First-principles data

Formula & Symmetry & Functional & ΔH$_{mix}$ relative to TaNbAs$_{2}$P$_{2}$ (Cm) and TaNbAs$_{2}$Sb$_{2}$ (Cm) [meV per atom] \\
\hline
TaNbAs2SbP & Cm & DFT-PBEsol & 29.87 \\
Ta$_{2}$Nb$_{2}$As$_{4}$Sb$_{3}$P & Cm, #8 & DFT-PBEsol & 27.67 \\